ZrTi3Fe4 (P4/mmm), neutral Zr-on-Fe antisite, 32-atom cell, from the pure elements by r2SCAN+rVV10 => energy of formation 3.0 eV
B2 IrAl (Pm-3m), Sn dopant on an Ir site (Sn<sub>Ir</sub>), substitution level 1/16 by r2SCAN+rVV10 (remark: doubtful: it includes the strain energy of another functional's geometry) => substitutional energy 4.9 eV
monoclinic Ag<sub>4</sub>TeSe<sub>2</sub>S<sub>3</sub> (C2/m) by WC => V/N 20 Å^3/atom
tetragonal Ba<sub>3</sub>Y<sub>2</sub>O<sub>6</sub> (I4/mmm), (101) slab, 12.8 Å thick film by DFT (LDA) (remark: doubtful: it includes the strain energy of another functional's geometry) => specific surface energy 0.8 J/m²
orthorhombic silicon diarsenide (Pbam), Al dopant on a Si site (Al<sub>Si</sub>) (site 1 of 2), substitution level 1/16 by HSE06+D3(BJ) => substitutional energy 0.2 eV
γ-CuI (F-43m), (110) surface, 10.5 Å film by BLYP => EA 2.8 eV; vs expt.: CuI (F-43m): electron affinity 3 eV
tetragonal LaYAl<sub>2</sub> (P4/mmm), (110) slab, 15.5 Å thick film by PET-MAD-S 1.6 (machine-learned potential) => specific surface energy 1.0 J/m²
hexagonal La<sub>2</sub>PdAs<sub>2</sub> (P6<sub>3</sub>/mmc), neutral La antisite on the Pd site (La<sub>Pd</sub>), 30-atom simulation cell by DFT-PBEsol => N(E) within ~0.4 eV of E<sub>F</sub> 0.352 states/eV per atom
tetragonal Sr<sub>2</sub>AgAuBi<sub>2</sub> (P-4m2) by DFT-PBEsol => S-wave velocity of the polycrystalline material 1.575 km s⁻¹, Θ<sub>D</sub> (elastic) 170.0 K
Ti2PtPdGa2 (P-6m2), Al substituting for Ga (next to 3 Pd, 2 Pt and 6 Ti), 1 in 12 by DFT-r2SCAN => N(E) within ~0.4 eV of E<sub>F</sub> 0.638 states/eV per atom
trigonal Ta<sub>3</sub>Nb<sub>3</sub>W<sub>2</sub>C<sub>4</sub> (P3m1), Pb dopant on a Ta site (Pb<sub>Ta</sub>) (site 2 of 3), substitution level 1/12 by DFT-HSE06 => substitutional energy 4.6 eV
SnSSe, neutral vacant Sn site (Vac<sub>Sn</sub>) (next to 4 S and 2 Se) in a sheet, 24-atom simulation cell by DFT (LDA) => valence band maximum below the vacuum level 5.9 eV